r2SCAN meta-GGA run on tantalum diffusion along the coincidence-site-lattice interface between rhodium (111) and nitrogen-terminated TiN(111), matched at 16:13 surface cells, rotated by 13.9°, TiN strained by -0.4% and -0.4% (remark: this method missed its lab check; an idealized interface) finished: segregation energy from the energetically most favorable site in bulk rhodium (negative if exothermic) = -0.95 eV
r2SCAN meta-GGA run on Ta diffusion along the coincidence-site-lattice interface between Rh(111) and O-terminated α-quartz SiO2(0001), matched at 13:4 surface cells, rotated by 13.9°, SiO2 strained by -1.5% and -1.5% (remark: this method missed its lab check; an idealized interface; metastable, as the host can rebuild around the defect) finished: segregation energy from the energetically most favorable site in bulk rhodium (negative if exothermic) = -2.38 eV
DFT (PBEsol) run on silver at the symmetric [1-10] tilt boundary Σ3 (112) of fcc rhodium, 1.41 solute atoms per nm² (remark: the same calculation in r2SCAN missed its lab check) finished: min. E_seg, E(most stable segregation site) − E(most stable site in bulk Rh) = -0.37 eV